First-principles data

Formula, Symmetry, Functional, Remark, Total energy with respect to the Immm structure [meV atom⁻¹]
LaO2, Amm2, HSE06, doubtful: it includes the strain energy of another functional's geometry, -2.15